Calculated properties

Compound; Symmetry; Functional; Remark; Effective mass of electrons [m0]
Rb2Na2MgZn3P4; #42; TASK; -; 0.30
MgTiRhAl; #216; LDA (VWN); -; 1.28
Ba6SSe3Te2; C2/m; DFT-HSE06; doubtful; 0.40
Cd3HgSe2STe; #8; HSE03; -; 0.08
ScGaWO6; #163; DFT-r2SCAN; -; 1.22
Pb5HgS6; #164; DFT-r2SCAN; -; 0.20
InGaAl2SbAs3; #8; DFT (LDA); doubtful: the gap is so narrow that the bands may be inverted; 0.04
CsLiMgS2; #119; DFT-PBEsol; -; 0.46